Calculated properties

Crystal & Space group & System & Method & Remark & Result \\
\hline
KRuTeO$_{6}$ & P312 & point defect Ru$_{i}^{0}$, 27-atom cell & GGA-PBEsol & not the ground state & density of states within about 0.4 eV of the Fermi energy 0.322 states/eV per atom; spin polarisation near the Fermi level -24.75 %; net spin magnetic moment per cell 7 μB; highest spin magnetic moment among all atomic sites 1.173 μB \\
K3HfTa2O9 & P-3m1 & W substituting for Ta, 1 in 6 & optB88-vdW & - & density of states within about 0.4 eV of the Fermi energy 0.345 states/eV per atom \\
LuFe2Si2 & I4/mmm & (100) surface, 5.8 Å film & r²SCAN & - & density of states within about 0.2 eV of the Fermi energy 0.592 states/eV per atom; spin polarisation near the Fermi level -7.00 %; highest spin magnetic moment among all atomic sites 2.248 μB \\
Ti3Ta2Al2C3 & R3m & neutral C vacancy (site 3 of 3), 40-atom cell, from the pure elements & GGA-PBEsol & - & defect formation energy 3.34 eV \\